{"formula": "K2NaInAs2", "sg": "Ibam", "xc": "PBEsol", "share of the positive part of the expansion at 300 K that modes with a negative Grüneisen parameter cancel, by PBEsol [%]": 0.0}